BaSr5Au4Zn4As8 (space group C2/m), at 0.5 GPa / r2SCAN meta-GGA / computed E<sub>g</sub>: 0.00 eV